{"formula": "C10H6N2O4", "sg": "P-1, No. 2", "xc": "DD-RSH-CAM", "calculated smallest direct gap [eV]": 4.216}